Calculated properties

Crystal, Space group, Case, Theory, Remark, Result, expt.
NbS2, -, "2D form, +6% biaxial strain in its plane", GFN1-xTB (tight binding), -, DOS within ~0.2 eV of E_F 1.594 states/eV per atom; strain energy per atom 54.06 meV per atom; mean in-plane 2D stress (positive = tensile) 4.128 N/m, -
orthorhombic FeCoPdAu, "Pmmm, orthorhombic", -, BLYP, -, DOS within ~0.2 eV of E_F 0.872 states/eV per atom; mean Fermi velocity ⟨v_F⟩ 3.142 10⁵ m/s; spin polarization ratio near the Fermi energy -69.75 %; largest single-site spin moment (m_max) 2.952 μ_B, -
hexagonal Nb4As2O, "P-6m2, hexagonal", on the lattice of Nb4P2O, DFT (PBEsol), -, DOS within ~0.2 eV of E_F 0.410 states/eV per atom, -
face-centered cubic Pt, -, -, DFT-LDA, -, DOS within ~0.2 eV of E_F 1.752 states/eV per atom; mean Fermi velocity ⟨v_F⟩ 4.416 10⁵ m/s; modulus of rigidity (Hill average) 69.95 GPa; Young's modulus E in the Hill approximation 195.2 GPa; elastic tensor component C11 374.8 GPa; elastic tensor component C12 279.1 GPa, "shear modulus = 61 GPa (fcc), Young's modulus = 165 GPa (fcc, 298 K, annealed), C11 = 346.7 GPa (single crystal, 300 K), C12 = 250.7 GPa (fcc, 298 K)"
δ′-NbN, P63/mmc, -, DFT (PBEsol), -, DOS within ~0.2 eV of E_F 0.199 states/eV per atom; mean Fermi velocity ⟨v_F⟩ 4.789 10⁵ m/s, -
orthorhombic TaTiSi2, "Cmmm, orthorhombic", -, r²SCAN+rVV10, -, DOS within ~0.2 eV of E_F 0.474 states/eV per atom, -
tetragonal NbO2, "I41/amd, tetragonal", at 6 GPa, DFT (PBE), -, DOS within ~0.2 eV of E_F 0.242 states/eV per atom, -
Pb2GaVO6, P4/mmm, -, DFT (PBEsol), doubtful, DOS within ~0.2 eV of E_F 0.051 states/eV per atom, -
rhombohedral Y2Ni3PCl, "R3m, rhombohedral", -1% uniaxial strain along [0001], DFT-LDA, -, DOS within ~0.2 eV of E_F 0.518 states/eV per atom, -
trigonal TiWSe2, "P-3m1, trigonal", -, PW91, -, DOS within ~0.2 eV of E_F 0.745 states/eV per atom; mean Fermi velocity ⟨v_F⟩ 3.806 10⁵ m/s, -
RuCo2Si6, Immm, -, DFT (PBEsol), -, DOS within ~0.2 eV of E_F 0.464 states/eV per atom, -
Cu3Al, Pmmn, -, DFT-LDA, -, DOS within ~0.2 eV of E_F 0.333 states/eV per atom, -